Computed values

r²SCAN-L predicts that Sr3NbSn2O9 (space group P-3m1) (on the lattice of Ba3NbSn2O9) has a density of states within about 0.4 eV of the Fermi energy of 0.312 states/eV per atom. r²SCAN predicts that Sc$_3$As$_2$S (space group Immm, no. 71) (at p = 5 GPa) (remark: without LO-TO splitting) has a maximum zone-center phonon frequency (no LO-TO splitting) of 307 1/cm. PBE0 gives Li4S3OH4 (space group Pm) a computed band gap of 5.02 eV. PET-OMat-S+D3(BJ) (machine-learned potential) gives Zn$_2$HgMg$_2$Se$_5$ (space group R3m, no. 160) an E$_{form}$ of -0.76 eV atom⁻¹.